First-principles data

amorphous InGaZnO4 (cooled at 270 K/ps), O atom (bonded to 2 In, 1 Ga and 1 Zn; 3.39 Å from the defect) at an O vacancy holding one H (charge -1; as H on metal; the missing O was bonded to 2 In and 2 Zn; nearest metals Zn at 1.7 Å, Zn at 1.9 Å, In at 2.7 Å, In at 2.7 Å and Ga at 3.2 Å) / HSE06 on r2SCAN geometries (remark: such values missed their lab check; a learned potential made the glass; metals trap two of the electrons, and in HSE06 such forms are almost never as stable as charge +1; includes a lasting rearrangement of the glass) / quadrupole coupling C_Q of ¹⁷O -2.20 MHz